DFT results

1. Li₄SrSe₂I₂ (P4/mmm, No. 123), ε_[110] = +1%, uniaxial: GGA-PBE directional harmonic mean hole mass ⟨1/mh*⟩⁻¹ 0.691 m₀
2. HfZr3O8 (Pmm2), +4.5% shear strain between [100] and [010]: GGA-PBEsol (remark: doubtful) directional harmonic mean hole mass ⟨1/mh*⟩⁻¹ 1.216 m₀
3. Cs₂Sn₂Cl₃Br₃ (P4mm, No. 99), +1.6% (110) biaxial strain: GGA-PBEsol directional harmonic mean hole mass ⟨1/mh*⟩⁻¹ 0.208 m₀, mean biaxial stress (tension positive) 0.416 GPa
4. Sr₂BiTaO₆ (Pmm2, No. 25): GGA-PBEsol directional harmonic mean hole mass ⟨1/mh*⟩⁻¹ 1.179 m₀